Computed values

Crystal	Symmetry	System	Functional	Remark	Result
tetragonal Pt<sub>5</sub>Co<sub>4</sub> (301) surface	I4/mmm, No. 139	-	r2SCAN	on (301)	r²SCAN barrier height E<sub>b</sub> for dissociative chemisorption of gaseous H<sub>2</sub>O 0.00 eV
GdMgIn	P-62m	(11-21) surface	r2SCAN	on the MgIn side of (11−21), with the saddle 0.65 eV below the gas	r²SCAN barrier height E<sub>b</sub> for dissociative chemisorption of gaseous H<sub>2</sub>O 0.00 eV
monoclinic Bi<sub>2</sub>Pt<sub>3</sub>Se<sub>2</sub> (010) surface	C2/m, No. 12	-	r2SCAN	on the PtBi2 side of (010), O next to Bi, H to Pt	r²SCAN barrier height E<sub>b</sub> for dissociative chemisorption of gaseous H<sub>2</sub>O 0.57 eV; r2SCAN E<sub>act</sub> for H<sub>2</sub>O_ads dissociation 0.82 eV; transition-state energy E<sub>TS</sub> for dissociative adsorption of H<sub>2</sub>O (r²SCAN) 0.572 eV; dissociative chemisorption energy of H<sub>2</sub>O with fragments on neighbouring sites at the r²SCAN level -0.14 eV
rhombohedral Zn<sub>4</sub>MgY<sub>3</sub> (01-18) surface	R-3m, No. 166	-	r2SCAN	on (01−18), with the saddle 0.79 eV below the gas	r²SCAN barrier height E<sub>b</sub> for dissociative chemisorption of gaseous H<sub>2</sub>O 0.00 eV
tetragonal InCoSc<sub>2</sub> (110) surface	P4/mmm, No. 123	-	r2SCAN	on (110), with the saddle 0.66 eV below the gas	r²SCAN barrier height E<sub>b</sub> for dissociative chemisorption of gaseous H<sub>2</sub>O 0.00 eV
rock-salt ZrN	Fm-3m	(100) surface	r2SCAN	on (100), with the saddle 0.45 eV below the gas	r²SCAN barrier height E<sub>b</sub> for dissociative chemisorption of gaseous H<sub>2</sub>O 0.00 eV
C40 Sn<sub>2</sub>Hf (11-21) surface	-	-	r2SCAN	on (11−21), with the saddle 0.48 eV below the gas	r²SCAN barrier height E<sub>b</sub> for dissociative chemisorption of gaseous H<sub>2</sub>O 0.00 eV
orthorhombic Rh<sub>5</sub>Ti<sub>3</sub> (201) surface	Pbam, No. 55	-	r2SCAN	on (201), with the saddle 0.69 eV below the gas	r²SCAN barrier height E<sub>b</sub> for dissociative chemisorption of gaseous H<sub>2</sub>O 0.00 eV
rhombohedral TaTiC<sub>2</sub> (10-14) surface	R-3m, No. 166	-	r2SCAN	on (10−14), with the saddle 0.10 eV below the gas	r²SCAN barrier height E<sub>b</sub> for dissociative chemisorption of gaseous H<sub>2</sub>O 0.00 eV
Ta2Cr2C3	R-3m	(10-17) surface	r2SCAN	on (10−17), with the saddle 0.19 eV below the gas	r²SCAN barrier height E<sub>b</sub> for dissociative chemisorption of gaseous H<sub>2</sub>O 0.00 eV
hexagonal ordered Hf<sub>0.25</sub>Zr<sub>0.75</sub> (11-21) surface	P6<sub>3</sub>/mmc, No. 194	-	r2SCAN	on (11−21), with the saddle 0.98 eV below the gas	r²SCAN barrier height E<sub>b</sub> for dissociative chemisorption of gaseous H<sub>2</sub>O 0.00 eV
Hf2CS MAX phase	P63/mmc	(0001) surface	r2SCAN	on (0001), with the saddle 0.94 eV below the gas	r²SCAN barrier height E<sub>b</sub> for dissociative chemisorption of gaseous H<sub>2</sub>O 0.00 eV